Simulation summary

Within rev-vdW-DF2, the band of the skeletal bend at N bonded to two C and Hf (mixed with the skeletal bend at Hf bonded to N and six O; the lower in wavenumber of 2 such; one mode per cell) at the reacting site after the step SiMe2(NMe2)2 → SiMe2(NMe2)* + NMe2* on (-111)-oriented monoclinic HfO2 with a bare surface (A_cell = 1.3 nm²) (remark: such values missed their lab check in r2SCAN+rVV10; the product may have lower forms; less sure, as it couples to atoms that were held) is found to have a harmonic wavenumber of 335 cm-1.
The band of the rock of CH3 bonded to Si (mixed with the antisymmetric Si-C stretch of CH3 bonded to Si; the 2nd highest in wavenumber of 3 such; 2 modes per cell) at the reacting site after the step O-H* + SiMe3(NMe2) → O-SiMe3* + HNMe2 on alpha-cristobalite SiO2 (101) surface carrying 4.9 × 10¹⁴ single silanols/cm² (A_cell = 1.6 nm²) was studied in rev-vdW-DF2 (remark: such values missed their lab check in r2SCAN+rVV10; the product may have lower forms), where its harmonic wavenumber (intensity-weighted mean) equals 751 cm-1.
Within rev-vdW-DF2, the band of the symmetric stretch of H bonded to two B (the higher in wavenumber of 2 such; one mode per cell) at the reacting site after the step Si-H* + B2H6 → Si-B2H5* + H2 on (2×1)-reconstructed Si(100) surface with each dimer atom capped by a single H (A_cell = 1.2 nm²) (remark: the product may have lower forms) is found to have a harmonic wavenumber of 2104 cm-1.
The band of the antisymmetric C-H stretch of CH2 bonded to C and Ru (2 modes per cell) at the reacting site after the step Ru(dmbd)(CO)3 → Ru(dmbd)(CO)2* + CO* (dmbd = 2,3-dimethylbutadiene) on clean Mo(110) surface (A_cell = 1.1 nm²) was studied in r²SCAN+rVV10 (remark: such values missed their lab check in r2SCAN+rVV10; the product may have lower forms), where its harmonic wavenumber (intensity-weighted mean) equals 3191 cm-1, its anharmonic wavenumber (Morse estimate) equals 3061 cm-1 and its harmonic wavenumber with D in place of H equals 2376 cm-1.